H at the Σ13 (320)[001] symmetric tilt grain boundary in fcc Cu, substituting on the most compressed Cu site, one solute atom per 0.69 nm²
functional: r²SCAN
remark: this method missed its lab check; the solute relaxes over 1 Å off that site
E<sub>seg</sub> vs. interstitial solute in bulk Cu (E<sub>seg</sub> < 0: segregation favored): -0.05 eV

O segregant at the Ta-terminated Cu(111)/WC-type TaN(0001) coincidence interface, most stable interstitial site, one solute atom per 0.66 nm², matched at 4:3 surface cells, rotated by 30°, TaN strained by -0.6% and -0.6%
functional: r²SCAN
remark: not checked against measurements; an idealized interface, with no sites tried inside the TaN
E<sub>seg</sub> vs. interstitial solute in bulk Cu (E<sub>seg</sub> < 0: segregation favored): -2.69 eV

B impurity at the coincidence-matched Cu(111)/bilayer-graphene heterointerface, substituting on the most open Cu site, one solute atom per 0.66 nm², matched at 12:13 surface cells, rotated by 16.1°, graphene strained by -1.5% and -1.5%
functional: r2SCAN+rVV10
remark: not checked against measurements; an idealized interface, with no sites tried inside the graphene
E<sub>seg</sub> vs. interstitial solute in bulk Cu (E<sub>seg</sub> < 0: segregation favored): -0.33 eV